Q: What does DFT-PBEsol give for β-quartz GeO2 (P6222)?
A: The energy relative to the Pccn structure is 8.67 meV/atom.